When AlBAs2 (P-4m2) (under biaxial strain of +2% in the (001) plane, other dimensions fixed) is calculated with HSE06@PBE, the theoretical Eg is 1.38 eV.
When Al2NP (R3m) is calculated with r2SCAN+rVV10, the E_f is -0.85 eV atom⁻¹.